Calculated properties

| crystal | space group | system | theory | remark | phonon-limited resistivity at 300 K [μΩ cm] |
|---|---|---|---|---|---|
| BaSrMg intermetallic | F-43m | in the BaSrIn lattice | DFT-PBEsol | doubtful: two programs disagree under PBEsol | 83.8 |